Simulation summary

Pt2Ge on GaSb(001) by r²SCAN with HSE06 band edges (remark: this method failed a lab check: a barrier's change between two contacts on one III–V crystal; this method failed a lab check: a barrier's change between two nitrides or other such compounds on Si or Ge) → barrier height Φ_Bn 0.423 eV, barrier height Φ_Bp 0.115 eV
NiAl (110) contact to 1L HfS2 by r²SCAN+rVV10 with HSE06 band edges (remark: this method failed a lab check: a barrier's change between two contacts, against spectra) → barrier height Φ_Bn 0.283 eV, barrier height Φ_Bp 1.77 eV
phase III KNO3 (11-20) contacted by fcc Ag (110), fit 2 by r²SCAN+rVV10 with HSE06 band edges (remark: this method failed a lab check: a barrier's change between two metals on one substrate) → barrier height Φ_Bn 0.871 eV, barrier height Φ_Bp 4.18 eV
pyrite-type RuTe2 (111) contacted by C15 ZrW2 (111) by r²SCAN+rVV10 with HSE06 band edges (remark: this method failed a lab check: a barrier's change between two metals on one substrate) → barrier height Φ_Bn -0.300 eV, barrier height Φ_Bp 1.00 eV